DFT results

cubic Al26TeP27 (F-43m) by BLYP (remark: doubtful) -> maximum local spin moment 0.032 μ_B
CaRuGa2 (R-3m), Co substituting for Ru, 1 in 8 by HSEsol -> density of states within about 0.4 eV of the Fermi energy 0.378 states/eV per atom